Relaxed structures from a DFT study of Cd on Sc's site in ScAl7N8 (Cm)

They can include metastable forms and reference structures, such as a clean host or a free molecule. Learned potentials proposed many of the starting structures, and made any amorphous part.

A periodic cell (Al56CdN64Sc7, atomic moments summing to 0.7 μB), relaxed in r2SCAN:
128
Lattice="-10.0372 -6.3218 -0.0035 10.0372 -6.3218 0.0035 0.0141 -6.3218 10.9645" pbc="T T T"
N 1.995 -9.487 0.016
N -7.8 -6.303 0.005
Al -4.987 -6.317 0.031
N -3.023 -6.325 0.02
Sc -0.025 -6.325 0.006
N 2.047 -6.321 0
Al 5.022 -6.322 0.03
N 6.959 -6.33 0.015
Al 0.03 -3.145 0.033
N 1.985 -3.148 0.022
Al -2.519 -11.08 0.936
Al -2.476 -7.929 0.943
Al 2.544 -7.885 0.949
Al 2.536 -4.752 0.948
Al -2.47 -4.72 0.949
Al 2.6 -11.069 0.954
N -0.625 -10.896 1.047
N -0.584 -8.026 0.983
Al -7.458 -7.881 0.953
Al 7.561 -7.908 0.951
N -5.57 -7.819 0.996
N 4.421 -7.807 0.998
N -5.556 -4.813 1.001
N 4.419 -4.832 0.994
N -0.582 -4.645 0.991
N -0.626 -1.719 1.048
Al 0.031 -7.933 2.747
N -3.091 -11.089 2.756
Al 0.065 -11.079 2.782
N 1.959 -11.054 2.759
Al -9.997 -7.925 2.754
N -8.086 -7.915 2.759
Al -4.972 -7.888 2.753
N -3.065 -7.895 2.76
N 1.935 -7.922 2.759
Al 5.043 -7.883 2.755
N 6.945 -7.89 2.768
Al -4.965 -4.753 2.758
N -3.062 -4.757 2.767
Al 5.037 -4.765 2.752
Al 0.028 -4.72 2.755
N 1.937 -4.728 2.762
N -0.628 -9.509 3.529
N -5.628 -6.322 3.546
Al 2.528 -12.649 3.646
Al -2.517 -9.496 3.638
Al 2.501 -6.324 3.647
N 4.381 -6.323 3.552
N -0.621 -3.163 3.563
Al -2.442 -12.652 3.66
N -0.519 -12.652 3.675
Al -7.453 -9.484 3.659
N -5.535 -9.485 3.663
Al 2.587 -9.482 3.666
N 4.499 -9.483 3.672
Al 7.534 -9.48 3.651
Al -2.432 -6.325 3.663
N -0.515 -6.333 3.659
Sc 0.005 -15.799 5.487
N -2.947 -12.643 5.484
Al 0.042 -12.644 5.52
N 1.994 -12.643 5.5
Sc 5.023 -12.641 5.489
N -7.96 -9.482 5.481
Al -4.979 -9.484 5.509
N -3.022 -9.486 5.496
Sc -0.007 -9.484 5.477
N 2.062 -9.48 5.485
Al 5.057 -9.481 5.517
N 7.007 -9.48 5.506
N -2.945 -6.323 5.484
Al 0.038 -6.321 5.513
N 1.989 -6.322 5.501
Sc 5.017 -6.324 5.482
Al -2.46 -14.209 6.429
Al 2.562 -14.239 6.427
Al -2.458 -11.079 6.429
Al 7.579 -11.076 6.433
Al -7.475 -11.049 6.425
Al 2.555 -11.046 6.429
Al -2.461 -7.888 6.431
Al 2.554 -7.914 6.435
N -0.578 -14.123 6.476
N -0.573 -11.154 6.473
N -5.59 -10.97 6.468
N 4.435 -10.967 6.473
N -5.595 -7.996 6.466
N 4.439 -7.995 6.475
N -0.576 -7.815 6.466
N -0.575 -4.828 6.457
Al -4.973 -14.243 8.227
N -3.066 -14.241 8.239
Al 0.037 -14.203 8.229
N 1.945 -14.211 8.238
N -8.085 -11.077 8.233
Al 0.034 -11.073 8.236
N 1.941 -11.072 8.24
Al -4.967 -11.042 8.225
N -3.061 -11.046 8.238
Al 5.047 -11.041 8.233
N 6.949 -11.043 8.238
Al -4.987 -7.92 8.228
N -3.086 -7.921 8.235
Al 0.036 -7.872 8.236
N 1.947 -7.877 8.246
Al 0.042 -4.765 8.221
N -0.669 -6.305 8.945
N -0.616 -12.642 9.033
N -5.636 -9.485 9.021
N 4.392 -9.477 9.028
Al -2.432 -15.811 9.135
N -0.512 -15.806 9.138
Al 2.523 -15.809 9.119
Al -7.419 -12.634 9.135
N -5.5 -12.64 9.132
Al -2.504 -12.643 9.125
Al 2.579 -12.641 9.14
N 4.491 -12.642 9.144
Al 7.521 -12.643 9.127
Al -2.429 -9.476 9.141
N -0.512 -9.475 9.149
Al 2.509 -9.473 9.127
Cd 0.096 -6.358 10.926
N -2.944 -15.82 10.961
Al 0.077 -15.801 10.954
Sc 5.032 -15.789 10.96
N -2.944 -9.481 10.96
Sc 5.02 -9.49 10.961

A periodic cell (Al28CdN32Sc3, charge +2, net moment 3 μB), relaxed in HSE06 with forces of up to 0.13 eV/Å left:
64
Lattice="-5.0116 6.3218 5.4805 5.0116 6.3218 -5.4805 -5.0257 6.3218 -5.484" pbc="T T T"
Al 0.052 11.066 -8.166
N -0.629 9.502 -7.426
Al -2.512 9.494 -7.334
Al -2.449 12.642 -7.3
N -0.524 12.643 -7.287
Al -2.515 15.794 -7.334
N -2.842 6.322 -5.481
Al 0.017 6.319 -5.466
N 1.971 6.323 -5.468
Al -4.955 9.517 -5.496
N -3.023 9.488 -5.472
Sc -0.026 9.493 -5.484
N 2.04 9.475 -5.484
N -2.974 12.644 -5.482
Al -4.953 15.771 -5.496
N -3.021 15.798 -5.469
N -0.583 7.813 -4.506
Al -2.453 7.939 -4.507
Al 2.482 7.913 -4.535
N -5.608 10.953 -4.504
Al -2.479 11.091 -4.531
N -0.591 11.158 -4.478
Al -2.477 14.194 -4.53
N -5.604 14.332 -4.507
N -5.636 8.076 -4.447
N -5.636 17.211 -4.448
N -3.071 4.727 -2.72
Al 0.027 4.774 -2.732
N 1.934 4.761 -2.724
Al -4.959 7.899 -2.685
N -3.071 7.915 -2.721
Al 0.027 7.872 -2.735
N 1.933 7.881 -2.722
Al -4.995 11.028 -2.744
N -3.093 11.045 -2.725
Al 0.059 11.023 -2.746
N -3.09 14.243 -2.723
Al -4.993 14.26 -2.746
N -0.669 12.642 -2.048
N -0.619 6.323 -1.926
N -5.644 9.462 -1.948
Al -7.436 12.643 -1.892
Al -2.437 3.154 -1.82
N -0.517 3.166 -1.826
Al -2.497 6.321 -1.837
Al -2.442 9.49 -1.821
N -0.521 9.476 -1.824
N -5.534 12.646 -1.839
Al -2.59 12.643 -1.846
Al -4.969 6.323 0.048
N -3.022 6.321 0.017
Sc -0.012 6.318 0.003
Sc -5.035 9.475 -0.01
N -2.969 9.488 -0.002
Al -2.468 4.717 0.935
Al -2.464 7.924 0.934
Al -2.53 11.053 0.943
N -5.6 7.81 1.003
Al -7.466 11.028 0.973
N -5.595 11.149 0.978
Al -4.95 7.938 2.736
N -3.067 4.749 2.756
N -3.063 7.895 2.756
Cd -5.001 6.322 5.465

A periodic cell (Al28CdN32Sc3, charge +1, net moment 2 μB), relaxed in HSE06 with forces of up to 0.12 eV/Å left:
64
Lattice="-5.0116 6.3218 5.4805 5.0116 6.3218 -5.4805 -5.0257 6.3218 -5.484" pbc="T T T"
Al 0.049 11.061 -8.163
N -0.637 9.492 -7.427
Al -2.522 9.484 -7.336
Al -2.449 12.643 -7.301
N -0.528 12.643 -7.292
Al -2.522 15.802 -7.337
Al 0.013 6.322 -5.457
N 1.957 6.321 -5.473
Al -4.963 9.502 -5.493
N -3.029 9.477 -5.472
Sc -0.013 9.481 -5.493
N 2.057 9.47 -5.479
N -2.97 12.643 -5.482
Al -4.961 15.783 -5.495
N -3.028 15.81 -5.472
N -2.841 6.322 -5.45
N -0.577 7.817 -4.495
Al -2.453 7.919 -4.505
Al 2.493 7.896 -4.538
N -5.607 10.955 -4.506
Al -2.467 11.082 -4.537
N -0.583 11.14 -4.514
Al -2.467 14.203 -4.537
N -5.606 14.332 -4.506
N -5.628 8.064 -4.433
N -5.629 17.22 -4.434
N -3.071 4.727 -2.711
Al 0.026 4.764 -2.73
N 1.933 4.76 -2.721
Al -4.964 7.905 -2.683
N -3.071 7.916 -2.711
Al 0.025 7.879 -2.73
N 1.933 7.882 -2.721
Al -4.991 11.033 -2.744
N -3.092 11.043 -2.731
Al 0.022 11.08 -2.75
N -3.091 14.244 -2.731
Al -4.991 14.254 -2.744
N -0.676 12.642 -2.025
N -0.619 6.321 -1.922
N -5.649 9.474 -1.946
Al -7.453 12.643 -1.862
Al -2.531 12.643 -1.854
Al -2.434 3.149 -1.82
N -0.518 3.157 -1.83
Al -2.499 6.322 -1.829
Al -2.436 9.493 -1.821
N -0.519 9.485 -1.829
N -5.544 12.644 -1.834
Al -4.977 6.321 0.039
N -3.023 6.322 0.024
Sc -0.008 6.322 0.007
Sc -5.025 9.484 -0.013
N -2.956 9.495 0.001
Al -2.469 4.717 0.943
Al -2.469 7.926 0.942
Al -2.52 11.068 0.942
N -5.594 7.824 0.967
Al -7.464 11.046 0.976
N -5.588 11.148 0.985
Al -4.989 7.884 2.73
N -3.078 4.756 2.757
N -3.078 7.887 2.756
Cd -4.978 6.323 5.396

A periodic cell (Al28CdN32Sc3, charge -1), relaxed in HSE06 with forces of up to 0.11 eV/Å left:
64
Lattice="-5.0116 6.3218 5.4805 5.0116 6.3218 -5.4805 -5.0257 6.3218 -5.484" pbc="T T T"
Al 0.013 11.043 -8.224
N -0.637 9.473 -7.405
Al -2.522 9.481 -7.323
Al -2.443 12.643 -7.305
N -0.53 12.643 -7.299
Al -2.522 15.806 -7.323
Al -0.015 6.321 -5.454
N 1.93 6.322 -5.465
N -3.041 9.481 -5.464
Sc -0.002 9.48 -5.485
N 2.054 9.488 -5.488
N -2.955 12.643 -5.476
N -3.041 15.806 -5.464
Al -4.999 9.468 -5.449
Al -5 15.819 -5.449
N -0.566 7.831 -4.482
Al -2.455 7.887 -4.538
Al 2.548 7.903 -4.543
N -5.644 8.06 -4.453
N -5.605 10.987 -4.509
Al -2.467 11.073 -4.536
N -0.583 11.141 -4.508
Al -2.467 14.214 -4.536
N -5.605 14.3 -4.509
N -5.645 17.226 -4.452
N -3.082 4.727 -2.727
Al 0.03 4.757 -2.725
N 1.933 4.758 -2.713
Al -4.998 7.922 -2.744
N -3.082 7.915 -2.728
Al 0.031 7.886 -2.725
N 1.934 7.885 -2.712
Al -4.992 11.04 -2.745
N -3.089 11.039 -2.731
Al 0.019 11.092 -2.73
Al -4.992 14.247 -2.745
N -3.089 14.248 -2.73
N -0.678 12.643 -2.029
N -0.633 6.322 -1.93
N -5.649 9.492 -1.924
N -5.524 12.643 -1.85
Al -2.44 3.161 -1.827
N -0.525 3.16 -1.822
Al -2.52 6.322 -1.846
Al -2.441 9.482 -1.827
N -0.526 9.483 -1.823
Al -7.441 12.643 -1.835
Al -2.524 12.643 -1.831
Al -4.99 6.321 0.029
N -3.034 6.322 0.014
Sc 0.004 6.322 -0.005
Sc -5.015 9.485 -0.004
N -2.959 9.478 -0.007
Cd -9.955 12.642 -0.023
N -7.778 12.643 -0.007
Al -2.463 4.725 0.942
Al -2.463 7.919 0.941
Al -7.466 11.077 0.943
Al -2.464 11.062 0.937
N -5.595 7.823 0.973
N -5.578 11.134 0.999
N -3.075 4.755 2.752
Al -4.992 7.873 2.75
N -3.075 7.888 2.752

A periodic cell (Al28CdN32Sc3, net moment 1 μB), relaxed in HSE06:
64
Lattice="-5.0116 6.3218 5.4805 5.0116 6.3218 -5.4805 -5.0257 6.3218 -5.484" pbc="T T T"
Al 0.021 11.034 -8.218
N -0.629 9.471 -7.405
Al -2.511 9.476 -7.333
Al -2.443 12.636 -7.302
N -0.524 12.629 -7.293
Al -2.528 15.805 -7.324
N -2.804 6.339 -5.478
Al -0.011 6.322 -5.458
N 1.935 6.311 -5.472
Al -4.96 9.5 -5.503
N -3.029 9.479 -5.468
Sc -0.004 9.487 -5.485
N 2.062 9.476 -5.482
N -2.965 12.64 -5.481
N -3.038 15.812 -5.466
Al -4.998 15.816 -5.448
N -0.554 7.831 -4.483
Al -2.435 7.895 -4.534
Al 2.474 7.885 -4.547
N -5.606 10.95 -4.51
Al -2.467 11.08 -4.532
N -0.584 11.149 -4.498
Al -2.472 14.21 -4.539
N -5.608 14.307 -4.505
N -5.648 17.253 -4.45
N -5.657 8.083 -4.437
N -3.077 4.725 -2.724
Al 0.036 4.759 -2.736
N 1.936 4.754 -2.712
Al -4.961 7.887 -2.692
N -3.068 7.909 -2.727
Al 0.034 7.884 -2.721
N 1.94 7.882 -2.713
Al -4.983 11.034 -2.75
N -3.085 11.036 -2.727
Al 0.022 11.096 -2.73
Al -4.989 14.245 -2.744
N -3.088 14.246 -2.733
N -5.65 9.465 -1.964
N -0.674 12.664 -2.011
N -0.62 6.319 -1.929
N -5.525 12.633 -1.851
Al -2.439 3.155 -1.83
N -0.522 3.159 -1.834
Al -2.503 6.313 -1.842
Al -2.429 9.484 -1.824
N -0.513 9.488 -1.82
Al -7.438 12.648 -1.836
Al -2.527 12.646 -1.841
Cd -9.953 12.599 -0.051
Al -4.983 6.322 0.037
N -3.027 6.316 0.015
Sc -0.005 6.319 0.001
Sc -5.025 9.486 -0.016
N -2.967 9.479 -0.012
Al -2.468 4.72 0.944
Al -2.468 7.922 0.938
Al -7.467 11.081 0.948
Al -2.476 11.054 0.942
N -5.596 7.828 0.964
N -5.583 11.139 0.99
Al -4.985 7.881 2.733
N -3.074 4.757 2.757
N -3.072 7.885 2.75

A periodic cell (Al28CdN32Sc3, charge -3), relaxed in HSE06 with forces of up to 0.21 eV/Å left:
64
Lattice="-5.0116 6.3218 5.4805 5.0116 6.3218 -5.4805 -5.0257 6.3218 -5.484" pbc="T T T"
Al 0.011 11.069 -8.259
N -0.626 9.481 -7.425
Al -2.503 9.478 -7.333
Al -2.435 12.645 -7.28
N -0.523 12.645 -7.274
Al -0.184 6.314 -5.456
N 1.847 6.322 -5.463
Cd -4.852 6.358 -5.477
N -3.003 9.49 -5.469
Sc -0.023 9.5 -5.486
N 2.02 9.497 -5.514
Sc -5.011 12.642 -5.472
N -2.944 12.646 -5.455
N -3.013 15.805 -5.466
Al -4.987 15.896 -5.452
Al -4.982 9.378 -5.446
Al -2.466 7.836 -4.577
N -5.584 10.95 -4.553
N -5.581 14.337 -4.554
Al 2.454 7.9 -4.536
Al -2.439 11.074 -4.522
N -0.56 11.159 -4.486
Al -2.438 14.216 -4.522
N -0.516 7.914 -4.417
N -5.779 8.085 -4.409
N -5.732 17.239 -4.441
Al -5.005 7.904 -2.774
Al -4.982 11.018 -2.788
Al -4.979 14.269 -2.79
N -3.071 4.732 -2.732
Al 0.043 4.732 -2.679
N 1.933 4.769 -2.674
N -3.073 7.912 -2.727
Al 0.028 7.904 -2.686
N 1.916 7.875 -2.665
N -3.09 11.013 -2.742
Al 0.022 11.122 -2.684
N -3.087 14.274 -2.742
N -5.451 12.646 -2.013
N -0.77 12.637 -2.027
Al -2.513 6.322 -1.851
N -0.63 6.318 -1.908
Al -7.516 9.487 -1.851
N -5.638 9.491 -1.927
Al -7.405 12.643 -1.858
N -0.526 3.141 -1.796
Al -2.437 3.165 -1.831
Al -2.433 9.479 -1.836
N -0.523 9.502 -1.801
Al -2.589 12.643 -1.82
N -7.117 12.618 -0.059
Al -4.967 6.321 0.048
N -3.013 6.321 0.015
Sc -5.005 9.456 0
N -2.964 9.475 -0.029
Al -2.441 4.698 0.924
Al -2.436 7.94 0.923
Al -7.434 11.097 0.924
Al -2.528 11.078 0.938
N -5.57 7.805 0.999
N -5.504 11.033 1.071
N -3.058 4.749 2.726
N -3.051 7.895 2.721
Al -4.984 7.838 2.81

A periodic cell (Al28CdN32Sc3, charge +3, net moment 2 μB), relaxed in HSE06 with forces of up to 0.45 eV/Å left:
64
Lattice="-5.0116 6.3218 5.4805 5.0116 6.3218 -5.4805 -5.0257 6.3218 -5.484" pbc="T T T"
N -0.886 11.976 -9.613
N -0.894 13.262 -9.602
Al 0.064 11.142 -8.025
N -0.623 9.536 -7.489
Al -2.493 9.481 -7.378
Al -2.465 12.645 -7.229
N -0.525 12.643 -7.095
Al -4.83 9.707 -5.671
Al -4.834 15.599 -5.665
N 2.094 9.416 -5.464
N -3.005 9.458 -5.49
Sc -0.003 9.493 -5.523
N -3.006 15.835 -5.49
N -3.03 12.646 -5.438
N -0.523 7.845 -4.499
Al 2.243 7.816 -4.528
Al -2.401 7.901 -4.519
N -5.592 10.876 -4.535
Al -2.449 11.096 -4.526
N -0.573 11.12 -4.512
Al -2.45 14.198 -4.528
N -5.593 14.423 -4.532
Al -4.953 11.003 -2.781
Al 0.025 11.078 -2.771
Al -4.954 14.288 -2.779
N -3.088 4.741 -2.73
Al 0.015 4.788 -2.736
N 1.911 4.774 -2.682
N -3.088 7.905 -2.731
Al 0.014 7.862 -2.731
N 1.91 7.873 -2.68
N -3.077 11.027 -2.746
N -3.077 14.265 -2.747
Al -4.946 7.821 -2.541
N -0.721 12.649 -2.085
N -5.635 9.429 -2.015
N -5.505 12.645 -1.956
N -0.528 3.163 -1.856
N -0.623 6.324 -1.899
Al -7.506 9.487 -1.897
N -0.528 9.488 -1.853
Al -7.375 12.645 -1.923
Al -2.573 12.646 -1.866
Al -2.44 3.136 -1.827
Al -2.492 6.322 -1.822
Al -2.441 9.512 -1.827
Cd -9.664 12.68 -0.398
Al -5.127 12.646 -0.058
N -3.206 12.644 -0.059
N -2.967 6.324 0.045
Sc -5.018 9.482 -0.047
N -2.922 9.551 0.014
N -7.66 12.648 -0.018
Al -4.93 6.324 0.142
Sc -0.072 6.328 0.054
Al -2.456 4.682 0.941
Al -2.458 7.966 0.94
N -5.586 7.853 0.962
Al -7.418 11.071 0.96
N -5.54 11.127 0.979
Al -2.756 11.149 0.95
N -3.068 4.751 2.739
Al -4.988 7.896 2.702
N -3.069 7.896 2.739

A periodic cell (Al28CdN32Sc3, charge +3), relaxed in HSE06:
64
Lattice="-5.0116 6.3218 5.4805 5.0116 6.3218 -5.4805 -5.0257 6.3218 -5.484" pbc="T T T"
N -0.994 12.003 -9.522
N -0.996 13.285 -9.521
Al 0.057 11.163 -8.035
N -0.612 9.54 -7.488
Al -2.477 9.481 -7.388
Al -2.455 12.645 -7.21
N -0.516 12.645 -7.061
Al -4.818 9.735 -5.687
Al -4.818 15.559 -5.686
N 2.094 9.422 -5.478
N -3.001 9.465 -5.497
Sc -0.001 9.495 -5.522
N -3.001 15.826 -5.497
N -3.037 12.645 -5.43
Al 2.282 7.805 -4.57
N -0.535 7.84 -4.511
Al -2.408 7.902 -4.525
N -5.59 10.87 -4.532
Al -2.444 11.096 -4.522
N -0.571 11.123 -4.498
Al -2.444 14.195 -4.523
N -5.59 14.422 -4.532
Al 0.03 4.796 -2.756
Al 0.031 7.852 -2.755
Al -4.952 11 -2.777
Al 0.031 11.073 -2.763
Al -4.952 14.291 -2.777
N -3.086 4.744 -2.74
N 1.937 4.779 -2.697
N -3.086 7.903 -2.741
N 1.937 7.867 -2.696
N -3.073 11.028 -2.749
N -3.073 14.263 -2.749
Al -4.955 7.805 -2.555
N -5.623 9.429 -2.008
N -5.517 12.646 -1.962
N -0.711 12.646 -2.05
N -0.518 3.173 -1.864
N -0.614 6.324 -1.908
Al -7.488 9.488 -1.907
N -0.518 9.475 -1.863
Al -7.386 12.645 -1.923
Al -2.576 12.645 -1.868
Al -2.44 3.144 -1.836
Al -2.49 6.324 -1.828
Al -2.44 9.503 -1.836
Cd -9.713 12.661 -0.325
Al -5.123 12.646 -0.069
N -3.226 12.645 -0.086
N -2.952 6.324 0.047
Sc -5.013 9.475 -0.043
N -2.918 9.547 0.002
N -7.698 12.646 -0.018
Sc -0.081 6.324 0.054
Al -4.916 6.324 0.156
Al -2.454 4.678 0.939
Al -2.455 7.97 0.939
Al -2.727 11.164 0.909
N -5.583 7.847 0.981
Al -7.421 11.067 0.955
N -5.549 11.131 0.968
N -3.067 4.75 2.739
Al -4.981 7.897 2.715
N -3.067 7.897 2.739

A periodic cell (Al28CdN32Sc3, charge +2, net moment 1 μB), relaxed in HSE06 with forces of up to 0.51 eV/Å left:
64
Lattice="-5.0116 6.3218 5.4805 5.0116 6.3218 -5.4805 -5.0257 6.3218 -5.484" pbc="T T T"
N -0.914 11.932 -9.577
N -0.916 13.356 -9.575
Al 0.034 11.169 -8.078
N -0.619 9.536 -7.485
Al -2.49 9.49 -7.377
Al -2.449 12.646 -7.236
N -0.517 12.645 -7.074
Al -4.851 9.687 -5.662
Al -4.852 15.606 -5.662
N 2.112 9.409 -5.468
N -3.021 9.462 -5.491
Sc 0.02 9.484 -5.525
N -3.022 15.831 -5.49
N -3.023 12.646 -5.436
N -0.554 7.847 -4.512
Al 2.367 7.786 -4.538
Al -2.423 7.897 -4.522
N -5.589 10.882 -4.534
Al -2.446 11.089 -4.529
N -0.568 11.111 -4.509
Al -2.446 14.203 -4.529
N -5.589 14.411 -4.534
Al 0.02 4.788 -2.756
Al 0.02 7.861 -2.755
Al -4.957 11.004 -2.777
Al 0.03 11.077 -2.767
Al -4.956 14.287 -2.777
N -3.092 4.747 -2.728
N 1.906 4.774 -2.683
N -3.092 7.899 -2.728
N 1.905 7.874 -2.682
N -3.076 11.026 -2.747
N -3.076 14.267 -2.748
Al -4.978 7.8 -2.597
N -0.715 12.646 -2.084
N -5.632 9.433 -2.005
N -5.519 12.645 -1.953
N -0.526 3.163 -1.859
N -0.619 6.324 -1.906
Al -7.503 9.48 -1.896
N -0.527 9.485 -1.859
Al -7.395 12.646 -1.903
Al -2.573 12.646 -1.863
Al -2.441 3.15 -1.834
Al -2.493 6.323 -1.821
Al -2.442 9.497 -1.835
Cd -9.743 12.652 -0.319
N -3.218 12.645 -0.07
Sc -0.061 6.325 0.042
Sc -4.992 9.486 -0.045
N -2.9 9.56 0.012
N -7.7 12.646 -0.02
Al -5.117 12.646 -0.049
Al -4.931 6.323 0.143
N -2.964 6.324 0.054
Al -2.453 4.676 0.941
Al -2.453 7.972 0.94
Al -2.643 11.182 0.942
N -5.58 7.858 0.971
Al -7.434 11.073 0.958
N -5.566 11.123 0.968
N -3.065 4.75 2.741
Al -4.982 7.893 2.713
N -3.065 7.897 2.74

A periodic cell (Al28CdN32Sc3, charge +2, net moment 3 μB), relaxed in DD-RSH-CAM with forces of up to 0.12 eV/Å left:
64
Lattice="-5.0116 6.3218 5.4805 5.0116 6.3218 -5.4805 -5.0257 6.3218 -5.484" pbc="T T T"
Al 0.055 11.061 -8.155
N -0.635 9.499 -7.43
Al -2.514 9.494 -7.334
Al -2.453 12.644 -7.301
N -0.529 12.643 -7.294
Al -2.511 15.792 -7.334
N -2.835 6.321 -5.479
Al 0.014 6.324 -5.458
N 1.975 6.32 -5.47
Al -4.95 9.525 -5.498
N -3.023 9.485 -5.469
Sc -0.026 9.491 -5.493
N 2.04 9.474 -5.48
N -2.967 12.643 -5.481
Al -4.952 15.759 -5.498
N -3.025 15.802 -5.472
N -0.584 7.816 -4.498
Al -2.45 7.941 -4.502
Al 2.476 7.911 -4.537
N -5.606 10.954 -4.506
Al -2.472 11.092 -4.532
N -0.587 11.157 -4.479
Al -2.473 14.196 -4.534
N -5.607 14.333 -4.503
N -5.639 8.09 -4.439
N -5.638 17.196 -4.438
Al 0.066 11.021 -2.753
N -3.072 4.728 -2.719
Al 0.024 4.775 -2.731
N 1.929 4.759 -2.725
Al -4.957 7.903 -2.675
N -3.072 7.916 -2.719
Al 0.024 7.865 -2.728
N 1.93 7.884 -2.727
Al -4.99 11.024 -2.75
N -3.088 11.044 -2.725
N -3.089 14.241 -2.727
Al -4.992 14.262 -2.747
N -0.672 12.645 -2.068
N -0.624 6.32 -1.922
N -5.644 9.466 -1.949
Al -7.43 12.644 -1.896
Al -2.599 12.644 -1.851
Al -2.442 3.152 -1.817
N -0.523 3.164 -1.823
Al -2.499 6.322 -1.832
Al -2.439 9.489 -1.816
N -0.519 9.48 -1.826
N -5.532 12.641 -1.836
Al -4.973 6.321 0.045
N -3.024 6.322 0.023
Sc -0.007 6.324 0.006
Sc -5.039 9.473 -0.009
N -2.973 9.492 0
Al -2.461 4.716 0.93
Al -2.463 7.928 0.931
Al -2.535 11.052 0.946
N -5.6 7.806 1.001
Al -7.46 11.022 0.979
N -5.595 11.152 0.979
Al -4.948 7.948 2.726
N -3.061 4.749 2.754
N -3.063 7.893 2.755
Cd -5.008 6.321 5.462

A periodic cell (Al28CdN32Sc3, charge +1, net moment 2 μB), relaxed in DD-RSH-CAM with forces of up to 0.18 eV/Å left:
64
Lattice="-5.0116 6.3218 5.4805 5.0116 6.3218 -5.4805 -5.0257 6.3218 -5.484" pbc="T T T"
Al 0.05 11.056 -8.152
N -0.638 9.488 -7.425
Al -2.521 9.483 -7.336
Al -2.448 12.643 -7.3
N -0.529 12.643 -7.293
Al -2.521 15.803 -7.337
Al 0.018 6.322 -5.455
N 1.963 6.321 -5.474
Al -4.962 9.512 -5.495
N -3.029 9.476 -5.471
Sc -0.009 9.478 -5.492
N 2.061 9.47 -5.479
N -2.97 12.643 -5.482
Al -4.96 15.774 -5.497
N -3.028 15.811 -5.471
N -2.835 6.322 -5.45
N -0.579 7.814 -4.494
Al -2.45 7.92 -4.502
Al 2.486 7.897 -4.537
N -5.608 10.955 -4.504
Al -2.465 11.083 -4.537
N -0.583 11.137 -4.519
Al -2.465 14.202 -4.537
N -5.607 14.332 -4.504
N -5.633 8.081 -4.422
N -5.634 17.203 -4.422
Al 0.019 11.082 -2.756
N -3.072 4.727 -2.71
Al 0.026 4.766 -2.731
N 1.932 4.759 -2.719
Al -4.963 7.909 -2.673
N -3.073 7.916 -2.71
Al 0.025 7.877 -2.731
N 1.932 7.883 -2.72
Al -4.992 11.033 -2.744
N -3.093 11.043 -2.732
N -3.093 14.245 -2.732
Al -4.992 14.253 -2.744
N -0.677 12.643 -2.04
N -0.62 6.321 -1.922
N -5.65 9.477 -1.945
Al -7.452 12.643 -1.868
Al -2.527 12.643 -1.859
Al -2.432 3.148 -1.821
N -0.517 3.157 -1.832
Al -2.499 6.322 -1.829
Al -2.433 9.495 -1.822
N -0.518 9.486 -1.831
N -5.546 12.643 -1.831
Al -4.979 6.321 0.041
N -3.023 6.322 0.024
Sc -0.008 6.322 0.008
Sc -5.021 9.487 -0.013
N -2.951 9.496 0.002
Al -2.467 4.718 0.943
Al -2.467 7.926 0.942
Al -2.526 11.067 0.944
N -5.595 7.827 0.961
Al -7.461 11.045 0.979
N -5.589 11.152 0.986
Al -4.992 7.883 2.723
N -3.081 4.755 2.756
N -3.081 7.888 2.756
Cd -4.987 6.323 5.384

A periodic cell (Al28CdN32Sc3, charge -1), relaxed in DD-RSH-CAM:
64
Lattice="-5.0116 6.3218 5.4805 5.0116 6.3218 -5.4805 -5.0257 6.3218 -5.484" pbc="T T T"
Al 0.011 11.039 -8.228
N -0.637 9.472 -7.404
Al -2.52 9.478 -7.324
Al -2.439 12.644 -7.308
N -0.527 12.643 -7.301
Al -0.016 6.322 -5.451
N 1.933 6.321 -5.467
N -3.041 9.481 -5.464
Sc -0.001 9.48 -5.483
N 2.054 9.486 -5.489
N -2.955 12.643 -5.48
N -3.04 15.806 -5.465
Al -5.004 9.468 -5.445
Al -5.003 15.819 -5.444
N -0.569 7.83 -4.48
Al -2.455 7.883 -4.539
Al 2.553 7.904 -4.542
N -5.645 8.063 -4.451
N -5.606 10.987 -4.505
Al -2.466 11.075 -4.535
N -0.585 11.143 -4.509
Al -2.466 14.211 -4.535
N -5.606 14.299 -4.505
N -5.645 17.224 -4.452
N -3.082 4.729 -2.728
Al 0.031 4.758 -2.728
N 1.933 4.757 -2.711
Al -5.001 7.925 -2.748
N -3.082 7.914 -2.727
Al 0.031 7.885 -2.728
N 1.933 7.887 -2.711
Al -4.991 11.039 -2.745
N -3.089 11.038 -2.73
Al 0.017 11.095 -2.732
Al -4.992 14.248 -2.744
N -3.089 14.248 -2.73
N -0.674 12.643 -2.029
N -0.63 6.321 -1.932
N -5.647 9.493 -1.924
N -5.524 12.643 -1.85
Al -2.438 3.162 -1.828
N -0.524 3.16 -1.823
Al -2.516 6.321 -1.846
Al -7.531 9.487 -1.844
Al -2.437 9.481 -1.828
N -0.523 9.483 -1.822
Al -7.439 12.643 -1.828
Al -2.516 12.643 -1.835
Al -4.992 6.322 0.029
N -3.035 6.321 0.015
Sc 0.002 6.321 -0.004
Sc -5.012 9.485 -0.003
N -2.957 9.478 -0.009
Cd -9.969 12.643 -0.019
N -7.791 12.644 -0.006
Al -2.462 4.722 0.94
Al -2.462 7.921 0.941
Al -7.466 11.082 0.941
Al -2.459 11.06 0.939
N -5.597 7.822 0.971
N -5.58 11.135 1
Al -4.995 7.87 2.748
N -3.076 4.757 2.751
N -3.076 7.885 2.752
